Computed values

| Crystal | Symmetry | Method | Result |
|---|---|---|---|
| molybdenum phosphide MoP | No. 109 | r2SCAN | plasma frequency ωp 4.6 eV; root-mean-square Fermi velocity 0.43 ×10⁶ m/s; Allen–Dynes logarithmically averaged phonon energy 26 meV; Allen–Dynes root-mean-square phonon frequency ω2 30 meV; product λ⟨ω²⟩ of electron-phonon coupling strength and mean-square phonon energy 520 meV²; λ-weighted median phonon energy 24 meV |
| Mg4RhPtSi2 | P-6m2 | PBEsol + spin-orbit coupling | plasma frequency ωp 4.8 eV; root-mean-square Fermi velocity 0.91 ×10⁶ m/s; DOS at EF summed over both spin channels 0.17 per eV per atom; Eliashberg coupling constant λ 0.17; transport electron-phonon coupling constant 0.17; phonon energy ħω where cumulative λtr(ω) reaches λtr/2 20 meV |
| Fe11Si5 | Pm-3m | PBEsol | majority-spin plasma energy 2.1 eV; majority-spin electronic density of states N_↑(EF) 0.93 per eV per atom; EPC constant λ (majority spin) 0.57; spin-resolved λtr for the majority channel 0.65; ħω_p (minority spin) 1.2 eV; minority-spin electronic density of states N_↓(EF) 0.13 per eV per atom |
| Ta₅Mo₄Mn intermetallic | No. 123 | PBEsol + spin-orbit coupling | plasma frequency ωp 6.6 eV; root-mean-square Fermi velocity 0.74 ×10⁶ m/s; DOS at EF summed over both spin channels 0.49 per eV per atom; Eliashberg coupling constant λ 0.22; transport electron-phonon coupling constant 0.21; phonon energy ħω where cumulative λtr(ω) reaches λtr/2 22 meV |
| nickel hafnium antimonide Ni₂HfSb | No. 194 | PBEsol + spin-orbit coupling | plasma frequency ωp 3.2 eV; root-mean-square Fermi velocity 0.30 ×10⁶ m/s; DOS at EF summed over both spin channels 0.69 per eV per atom; Eliashberg coupling constant λ 0.42; transport electron-phonon coupling constant 0.45; phonon energy ħω where cumulative λtr(ω) reaches λtr/2 13 meV |
| CaSn intermetallic | No. 63 | r2SCAN | plasma frequency ωp 2.9 eV; root-mean-square Fermi velocity 0.50 ×10⁶ m/s; Allen–Dynes logarithmically averaged phonon energy 12 meV; Allen–Dynes root-mean-square phonon frequency ω2 14 meV; product λ⟨ω²⟩ of electron-phonon coupling strength and mean-square phonon energy 61 meV²; λ-weighted median phonon energy 12 meV |
| hafnium sulfide Hf₂S | No. 164 | PBEsol + spin-orbit coupling | plasma frequency ωp 3.2 eV; root-mean-square Fermi velocity 0.56 ×10⁶ m/s; Allen–Dynes logarithmically averaged phonon energy 15 meV; Allen–Dynes root-mean-square phonon frequency ω2 20 meV; product λ⟨ω²⟩ of electron-phonon coupling strength and mean-square phonon energy 78 meV²; λ-weighted median phonon energy 15 meV |
| titanium phosphide Ti₅P₃ | No. 62 | PBEsol | plasma frequency ωp 1.8 eV; root-mean-square Fermi velocity 0.17 ×10⁶ m/s; DOS at EF summed over both spin channels 0.61 per eV per atom; Eliashberg coupling constant λ 0.56; transport electron-phonon coupling constant 0.55; phonon energy ħω where cumulative λtr(ω) reaches λtr/2 21 meV |
| La₃As₂Te | No. 164 | PBEsol + spin-orbit coupling | plasma frequency ωp 3.1 eV; root-mean-square Fermi velocity 0.62 ×10⁶ m/s; Allen–Dynes logarithmically averaged phonon energy 15 meV; Allen–Dynes root-mean-square phonon frequency ω2 16 meV; product λ⟨ω²⟩ of electron-phonon coupling strength and mean-square phonon energy 42 meV²; λ-weighted median phonon energy 16 meV |
| calcium platinum germanide Ca₂PtGe₃ | No. 191 | r2SCAN | plasma energy ħω_p along a 3.0 eV; plasma energy along the c axis 3.9 eV |
| NiBi₂ intermetallic | No. 12 | PBEsol + spin-orbit coupling | plasma frequency ωp 3.5 eV; root-mean-square Fermi velocity 0.48 ×10⁶ m/s; DOS at EF summed over both spin channels 0.48 per eV per atom; Eliashberg coupling constant λ 0.50; transport electron-phonon coupling constant 0.50; phonon energy ħω where cumulative λtr(ω) reaches λtr/2 8.3 meV |
| LaAu₂ intermetallic | No. 191 | r2SCAN | plasma energy ħω_p along a 5.3 eV; plasma energy along the c axis 4.3 eV |